When an Al atom (in C2H6AlO; bonded to O and C, and to 2 O of the surface) of the adsorbed product of the step O-AlEt2* + H2O → O-AlEt(OH)* + C2H6 (earlier: AlEt3 monomer binds at O-H and loses Et as C2H6) on hydroxylated (0001) surface of α-Al2O3 with a bridging OH density of 15.3 nm⁻² (at a coverage of 0.73/nm²) is calculated with HSE06 ΔSCF on r²SCAN+rVV10 geometries (remark: not checked against measurements; the product may have lower forms), the core-level Al 2p3/2 binding-energy shift (relative to Al bonded to 3 C in gaseous AlEt3) is -1.42 eV.

When the reaction O-[C3H9Si]* + MoCl5 → O-MoCl4* + [C3H9Si]Cl at a full inhibitor layer of (dimethylamino)trimethylsilane (bound by SiMe3(NMe2) + H* → SiC3H9* + C2H7N; 2.7 per nm²), less one molecule per cell, on amorphous WO3 slab with a surface OH density of 4.1 per nm², modeling the native oxide on tungsten (1.46 nm² supercell, gas pressure 10 Pa) is calculated with transition-state theory on optB88-vdW//r²SCAN+rVV10 (remark: not checked against measurements; an unconfirmed saddle; one patch of a glass that a learned potential made; other bonds change too; with estimated vibrations), the log10 of the net rate per site in s⁻¹, ignoring competing reactions (250 °C) is -17.2, the log10 of the net rate per site in s⁻¹, ignoring competing reactions (400 °C) is -13.5 and the log10 of the net rate per site in s⁻¹, ignoring competing reactions (550 °C) is -11.0.

We ran rev-vdW-DF2 on solid Al(C7H19Si2)2(C5H11Si) (C7H19Si2 has SMILES C[Si](C)(C)[CH-][Si](C)(C)C, C5H11Si has SMILES [CH-]=C[Si](C)(C)C) (molecular solid crystallizing in P-1, primitive cell containing 2 formula units) (remark: this method missed its lab check on differences between like compounds; this functional's sublimation energies depend on the pseudopotentials) and found that its static sublimation energy (no vibrations) is 137.3 kJ/mol, its sublimation enthalpy at 298 K (estimated as the static energy minus 2RT) is 132.4 kJ/mol, its energy to separate the crystal into unrelaxed molecules is 144.4 kJ/mol and its energy change of a free molecule on relaxing from its shape in the crystal is -7.1 kJ/mol.

We ran r²SCAN ΔSCF on r²SCAN+rVV10 geometries on an N atom (bonded to N and C, and to Ru of the surface) of intact adsorbed benzotriazole on 0.25 ML O(hcp)/Ru(0001)-(2×2) (at a coverage of 0.99/nm²) (remark: its lab check passed, but had no case like this) and found that its core-level N 1s binding energy (from the Fermi level, calibrated to one measured line) is 399.04 eV.

We ran B2GP-PLYP-D3(BJ)//ωB97X-D3(BJ) on the gas-phase dissociative ionization e⁻ + TiCl3(OPh) → TiCl3 + OPh⁺ + 2 e⁻ (remark: not checked against measurements) and found that its thermochemical threshold energy at 0 K is 12.09 eV.

We ran r2SCAN on an O atom (bonded to 2 In and 1 Ga; 3.21 Å from the defect) at interstitial H (charge -1; as H on metal; nearest metals In at 1.7 Å, In at 3.1 Å, In at 3.2 Å, Ga at 3.4 Å and Ga at 3.5 Å) in amorphous In-Ga-Zn oxide (In:Ga:Zn = 2:2:1) (remark: not checked against measurements; a learned potential made the glass; usually not the lowest form at this charge; includes a lasting rearrangement of the glass; without the cell's charged background, about 0.2 eV higher per unit of positive charge; with the core hole its sign may differ) and found that its initial-state O 1s binding-energy shift (relative to its element's mean in the defect-free film) is -0.11 eV and its initial-state O 1s binding-energy shift (relative to the same atom without the defect) is 0.08 eV.

When the reaction [C2H4O]H* + MoO2Cl2 → [C2H4O]MoO2Cl* + HCl at a full inhibitor layer of ethanol (bound by EtOH → C2H5O* + ½ H2; 4.2 per nm²), less one molecule per cell, on bare Pt(111) slab (supercell area of 1.67 nm²) is calculated with rev-vdW-DF2//r²SCAN+rVV10 (remark: not checked against measurements; a higher saddle may lie on the way; a lower path may exist; an unconfirmed saddle), the transition-state energy (relative to the separated reactants) is 0.24 eV and the activation barrier (from the adsorbed state) is 1.00 eV.

We ran HSE06 ΔSCF on r²SCAN geometries on a complex of a fluorine interstitial defect and a fluorine interstitial defect in monoclinic hafnia (charge -2, atom: Hf with 7 O at 2.05 to 2.30 Å and 1 F at 2.14 Å, 2.1 Å from the defect) (remark: such values missed their lab check, which had only other elements; the frozen core may make Hf's shifts 10 to 20% too large) and found that its core-level Hf 4f binding-energy shift (relative to the perfect crystal) is -0.39 eV.

When interstitial C next to interstitial H in diamond cubic Si (space group Fd-3m) (charge 0, spin 1/2, about C1 symmetry, nucleus: C with 1 H at 1.10 Å and 3 Si at 1.84 to 1.91 Å, part of the defect, 1.84 Å from the atom with the most spin) is calculated with HSE06 (remark: rough, as it's sensitive to the k-mesh), the isotropic ¹³C hyperfine coupling a is 6.02 MHz and the axial ¹³C hyperfine coupling b (A∥ = a + 2b) is 2.24 MHz.

We ran LDA on a stack of MoS2, WS2 and WS2 (bottom to top) in AbA CaC BcB stacking (stacking listed bottom to top, anions in uppercase, layers strained to a common in-plane lattice constant) (remark: not checked against measurements) and found that its spacing between the facing atomic planes of layers 1 and 2 (from the bottom) is 2.911 Å and its spacing between the facing atomic planes of layers 2 and 3 (from the bottom) is 2.939 Å.

We ran RPBE on a hydrogen interstitial defect in NiSi (nickel monosilicide) (space group Pnma) (remark: not checked against measurements) and found that its formation energy relative to that of H's most stable site (extreme Ni-rich limit, where a native defect costs no energy) is 0.62 eV, its formation energy relative to that of H's most stable site (extreme Si-rich limit, where a native defect costs no energy) is 0.19 eV and its formation energy relative to that of H's most stable site (chemical potentials midway between their two extremes) is 0.00 eV.

When a surface O atom (bonded to H and Si; donating an H bond to O; 3.2 Å below the surface's top heavy atom; one of 2 alike) of amorphous SiO2 with 2.1 OSiMe3 and 2.1 OH per nm² is calculated with HSE06 ΔSCF on r²SCAN+rVV10 geometries (remark: its lab check passed, but had no case like this; one small patch, and a learned potential made the glass; the surface is metastable, as it has a lower form), the core-level O 1s binding energy (from the vacuum level, calibrated to one measured line) is 537.05 eV and the core-level O 1s binding-energy shift (relative to the substrate's own line) is -0.50 eV.